Ge(111), with one H on each top Ge atom, recoil ejection of GeH from the surface, kick along the outward normal to the group GeH as a whole, which has 3 Ge-Ge bonds to the surface and whose Ge lies 1.55 Å below the highest atom, 1.25 nm² cell at 0 K, one trajectory after a recoil of 7.214 eV; r2SCAN molecular dynamics; greatest force pulling the GeH back: 4.18 eV/Å; rise of the GeH at the greatest force: 1.06 Å; angle of its flight from the normal (as the GeH comes clear): 4 degrees; kinetic energy of its lateral motion (as the GeH comes clear): 0.00 eV; kinetic energy of its rotation and vibration (as the GeH comes clear): 0.19 eV; kinetic energy of the slab (as the GeH comes clear): 0.19 eV